Calculated properties

the gas-phase reaction OCHNCO → NHCO + CO by optB88-vdW//PBE0-D3(BJ) (remark: not checked against measurements) → enthalpy of reaction at 298 K 24.5 kJ/mol
[ZrCl(OH)(H2O)6]²⁺ in aqueous solution, dodecahedral, S = 0 by B3LYP-D4/C-PCM with no outer waters → highest harmonic vibrational frequency 3817 cm^-1
hydroxylated monoclinic ZrO2(-111), with 4.5 bridging OH per nm², reaction C4H12NSi* + H2 → C4H13NSi + H* at a full inhibitor layer of bis(dimethylamino)dimethylsilane (bound by SiMe2(NMe2)2 + H* → SiC4H12N* + C2H7N; 2.3 per nm²), 1.33 nm² cell by r2SCAN+rVV10 (remark: this method missed its lab check on layers' densities and losses) → overall reaction energy, separated reactants to separated products 2.15 eV
low quartz (silica), Pd at an interstitial site by r2SCAN with HSE06 band edges (remark: a lower state may be missing) → most positive stable charge 2 e, lowest thermodynamically stable charge state -2 e
bare amorphous InGaZnO4, C atom (in C4H10Al; bonded to 2 H, C and Al; C-C 1.53 Å, C-Al 1.97 Å) of reacted AlEt3 (split into C4H10Al (on O) and C2H5 (on Ga)), coverage 0.86 per nm² by r2SCAN ΔSCF on r2SCAN+rVV10 geometries (remark: its lab check passed, but had no case like this; one small patch, and a learned potential made the glass; other products may be lower) → C 1s binding energy (referenced to the vacuum level of the adsorbate-free surface, calibrated to one measured line) 288.69 eV
H/Si(111) (1 ML, on-top sites), ordered monolayer of the alkene C20H40 (Si-H* + R-CH=CH2 → Si-CH2CH2R*, R = octadecyl), 2-molecule cell, 3.91 molecules/nm² by rev-vdW-DF2 (remark: this kind of calculation missed its lab check; such tilts were far too large) → average inclination of the tails to the substrate normal 50 deg
gaseous Si3H8, name: trisilane by binary-encounter-Bethe (BEB) theory on Hartree-Fock orbitals with an ωB97M-V threshold (remark: not checked against measurements) → total ionization cross section at an incident electron energy of 70 eV 12.8 Å², total ionization cross section at an incident electron energy of 100 eV 11.8 Å², total ionization cross section at an incident electron energy of 200 eV 8.63 Å², total ionization cross section at an incident electron energy of 500 eV 4.75 Å², total ionization cross section at an incident electron energy of 1000 eV 2.80 Å²
gaseous AlH2Me, name: dihydrido(methyl)aluminium by B2GP-PLYP-D3(BJ)//ωB97X-D3(BJ) → IE_v 10.51 eV, AIE 9.48 eV
third transition state in the aqueous cleavage of the Ga-O bond of Ga(OH)2(H2O)-OSn(OH)3 (a cluster model of an oxide of In, Ga, Zn or Sn, such as IGZO or ITO) by oxalic acid, 3 further explicit waters, etchant at 1 mol/L, a path on which the metal first binds the new group; at this point: Ga-O breaks by B3LYP-D4/C-PCM → internuclear distance of the scissile Ga–O bond to the leaving group 2.620 Å, absolute value of the imaginary frequency 89 cm^-1
Hf(NMe2)4 adsorbed on fluorinated wurtzite ZnO(10-10), with 11.9 F per nm², molecularly adsorbed at 0.50 per nm² by ωB97M-V//r2SCAN+rVV10 (remark: not checked against measurements; the surface is metastable, as it has a lower form; a bond of the surface opens) → adsorption energy (negative if bound) -2.91 eV
clean (001)-oriented C54 TiSi2 surface, Si atom (in C3H9Si; bonded to 3 C, and to Si of the surface) of reacted SiMe3Cl (split into C3H9Si (on Si and Ti) and Cl (on Ti)), surface coverage 0.64 nm⁻² by r2SCAN ΔSCF on r2SCAN+rVV10 geometries (remark: not checked against measurements; the thin slab distorts; the surface is metastable, as it has a lower form; other products may be lower) → BE(Si 2p3/2) + Φ(adsorbate-free surface) − BE(Si 2p3/2, Si bonded to 3 C and Cl in SiMe3Cl gas) -3.08 eV, initial-state part of the Si 2p3/2 shift (relative to Si bonded to 3 C and Cl in gaseous SiMe3Cl, after adding the adsorbate-free surface's work function) -0.50 eV, final-state (screening) part of the Si 2p3/2 shift (relative to Si bonded to 3 C and Cl in gaseous SiMe3Cl, after adding the adsorbate-free surface's work function) -2.58 eV
aqueous cleavage of the Si-C bond of Si(OH)3-C2H5 (a cluster model of a low-k film, as made or after a plasma) by HF, explicit solvation by 3 further H2O, 1 mol dm⁻³ etchant, by an associative mechanism by ωB97M-V/SMD//B3LYP-D4 (remark: this method missed its lab check; the change with temperature is unreliable) → Gibbs free energy barrier at 80 °C (largest rise from the reactants or any preceding minimum) 172.2 kJ/mol, log10(k_Eyring/s⁻¹) per bond at 80 °C with 1 mol/L etchant -12.6
gas-phase dissociation MoO2Cl(OMe) → MoO2Cl + OCH3 by ωB97M-V//ωB97X-D3(BJ) (remark: not checked against measurements) → BDE at 0 K 4.04 eV
aqueous [CrCl4(H2O)2]⁻ ion, quartet state, octahedral geometry by B3LYP-D4/C-PCM with no outer waters → O–H distance for the bond involving the most positive hydrogen atom 0.972 Å, ZPVE 143.2 kJ/mol, coordination number of chromium 6
single gas-phase pair of neutral Al and Hf atoms, head-on impact, CM-frame energies, lowest electronic state obtained by scalar-relativistic r2SCAN (remark: not checked against measurements) → r_min(E = 300 eV) 0.774 Å, r_min(E = 1000 eV) 0.547 Å, r_min(E = 3000 eV) 0.3795 Å
reaction Ru(acac)3* → Ru(CH3C(O)CHC(CH2)O)(acac)2* + H* on Ru(0001) precovered with 7.5 H per nm², 1.59 nm² cell, acac: acetylacetonate by harmonic transition-state theory on rev-vdW-DF2 (remark: this method missed its lab check on clean surfaces' barriers; any barrier to entering the layer is left out; may be too fast, as any rise to the separated fragments isn't counted) → log10 of the reactive sticking coefficient at 300 °C, neglecting site blocking by the layer 0.0